First-principles data

Formula & Case & Functional & Remark & IE_ad [eV] \\
\hline
gaseous MoO(NH2)(iPr-amd) & name: amido(N,N'-diisopropylacetamidinato)oxomolybdenum & ωB97M-V//ωB97X-D3(BJ) & not checked against measurements & 6.01 \\
gaseous TeMe(NEt2) & name: (diethylamido)(methyl)tellurium & ωB97M-V//ωB97X-D3(BJ) & not checked against measurements; the ion is at best metastable & 7.00 \\
gaseous SeMe(NEt2) & name: (diethylamido)(methyl)selenium & B2GP-PLYP-D3(BJ)//ωB97X-D3(BJ) & not checked against measurements; the ion is at best metastable & 7.07 \\
gaseous Cu(thd)2 & name: bis(2,2,6,6-tetramethyl-3,5-heptanedionato)copper & r2SCAN-D4//ωB97X-D3(BJ) & not checked against measurements; a ground state's spin is unsure & 7.31 \\